| Crystal | Case | Theory | Remark | Length of the new Ir-O bond in the product [Å] |
|---|---|---|---|---|
| amorphous SiO2 with 4.1 OH per nm² | reaction O-H* + Ir(MeCp)(chd) → O-Ir(chd)* + MeCpH (Ir(MeCp)(chd) = (1,3-cyclohexadiene)(methylcyclopentadienyl)iridium), 1.45 nm² cell | r2SCAN+rVV10 | one patch of a glass that a learned potential made; the slab has a lower form | 1.97 |